1. Nb<sub>4</sub>ZnSnC<sub>2</sub>(11-20) surface (space group P-6m2), 4.8 Å film: PBEsol surface formation energy 2.39 J/m^2
2. Y<sub>4</sub>P<sub>3</sub>Se (space group I4/mmm), P<sub>i</sub><sup>0</sup>, 32-atom cell: r2SCAN density of electronic states g(E) within roughly 0.4 eV on either side of the Fermi level 0.239 states/eV per atom
3. Cu4Ag3In3Sn2 (space group Cm): r2SCAN lattice parameter a 7.653 Å, unit cell dimension b 4.403 Å, c lattice constant 14.28 Å, crystal density 8.130 g/cm^3, mean NN distance 2.616 Å, Ag–neighbour distance averaged over the 10 closest atoms 2.890 Å
4. CaAgZnSi2 (space group I-4m2), Mg substituting for Ag, 1 in 5: r2SCAN substitution energy -0.02 eV
5. LaAg<sub>6</sub>Al<sub>2</sub> (space group P4/mmm), Ge<sub>Al</sub>, 1 in 8: PBEsol substitution energy -0.41 eV
6. La2GeMoO8 (space group I-4), neutral Mo vacancy, 48-atom cell: DD-RSH-CAM theoretical widest DOS gap near the Fermi level E<sub>F</sub> 2.249 eV, theoretical E<sub>gap</sub> (HOMO-LUMO) 1.693 eV, total magnetization of the cell 6 μ_B, maximum local spin moment 0.974 μ_B
7. NbMoO<sub>4</sub>(100) surface (space group I-4m2), 4.0 Å film: PBEsol+DMFT theoretical band gap E<sub>g</sub> 0.00 eV
8. Au<sub>7</sub>CuAl<sub>2</sub>(100) surface (space group I4/mmm), 8.3 Å film: PBEsol (remark: doubtful) density of electronic states g(E) within roughly 0.2 eV on either side of the Fermi level 0.393 states/eV per atom
9. InSnSb (space group P3m1), Ga<sub>Sn</sub>, 16.7% Ga: LDA density of electronic states g(E) within roughly 0.4 eV on either side of the Fermi level 0.399 states/eV per atom
10. Ag<sub>2</sub>Au<sub>3</sub>In (space group C2): r2SCAN crystal density 14.12 g/cm^3, mean NN distance 2.897 Å, lattice parameter a 8.887 Å, unit cell dimension b 5.065 Å, c lattice constant 5.599 Å, angle between the a and c axes of the conventional cell 120.7 deg
11. Zn<sub>2</sub>Ga<sub>3</sub>Al<sub>6</sub> (space group R-3m): LDA density of electronic states g(E) within roughly 0.4 eV on either side of the Fermi level 0.364 states/eV per atom
12. CaAgAsO<sub>4</sub> (space group I-4), Sr<sub>Ca</sub>, 1 in 4: LDA (remark: doubtful: it includes the strain energy of another functional's geometry) substitution energy 0.15 eV
13. delafossite CuCoO<sub>2</sub> (space group R-3m): OFR2 theoretical band gap E<sub>g</sub> 0.71 eV
14. BaCdBiF(100) surface (space group P4/nmm), 4.6 Å film: GAM IP 3.20 eV
15. SrMgAg5, (100) film, about 7 Å thick: MVS (remark: doubtful) density of electronic states g(E) within roughly 0.2 eV on either side of the Fermi level 0.361 states/eV per atom
16. MgTl2SiSe4 (space group I-42m): r2SCAN bulk modulus B<sub>0</sub> 30 GPa